Simulation summary

## AlGa₂AsSe₃(001) slab (space group #8), terminated by a half layer of Ga over Se, from the bulk band edges
HSE06 results
electron affinity: 4.20 eV

## double perovskite MoZnBa₂O₆(111) slab, terminated by a half layer of Zn over BaO₃, from the bulk band edges
HSE06 results
electron affinity: 1.87 eV

## ordered Mg₀.₁₂₅Zn₀.₈₇₅O(213̄0) slab (space group #156), terminated by Zn₂O₂ over Zn₂O₂ and Zn₂O₂, from the bulk band edges
HSE06 results
electron affinity: 4.28 eV

## CuBiOSe(100) slab (space group #129), terminated by CuBiOSe over CuBiOSe, from the bulk band edges
HSE06 results
electron affinity: 3.51 eV